DFT results

## ordered Sn0.25Ge0.75S1.5Se0.25Te0.25 [R3m, rhombohedral]
PET-OMat-S (machine-learned potential) results
volume: 22.6 Å³/atom

## Pt7ZnSi2 [I4/mmm, tetragonal]
DFT (r2SCAN) results
a-axis length: 3.960 Å
lattice constant c: 19.40 Å

## NaC4N3 [P-1, triclinic]
HSEsol results
calculated largest gap near EF: 4.853 eV
calculated energy gap between occupied and unoccupied states: 4.853 eV

## D022 VAl3 [I4/mmm, tetragonal], substitutional Ir on the vanadium site, 1 of 9 replaced
SOGGA11 results
DOS within ~0.4 eV of EF: 0.366 states/eV per atom

## Pt2Pd8Sn [P-1, triclinic], neutral Sn antisite on the Pt site, supercell of 33 atoms
hybrid DFT (HSE06) results
DOS within ~0.4 eV of EF: 0.670 states/eV per atom

## Y3NiIn5 [P31m], neutral In vacancy (12-fold site), 27-atom cell, from the pure elements
DFT (LDA) results
remark: doubtful: it includes the strain energy of another functional's geometry
formation energy: 2.16 eV

## Ag3ZnAl6 [P-3m1]
hybrid DFT (HSE06) results
DOS within ~0.4 eV of EF: 0.270 states/eV per atom

## ordered ZnSe0.5Te0.5 [Cm, monoclinic]
PBEsol+D3(BJ) results
calculated largest gap near EF: 1.103 eV
calculated energy gap between occupied and unoccupied states: 1.103 eV
experimental value: ZnSe0.5Te0.5 (alloy, F-43m): band gap = 2.3 eV